formula	space group	functional	remark	energy of mixing from LiBr and CsBr in the Fm-3m structure [meV/atom]
Cs3LiBr4	Pm-3m, cubic	AM05	doubtful: the cell and its end members may not have kept one structure	145.9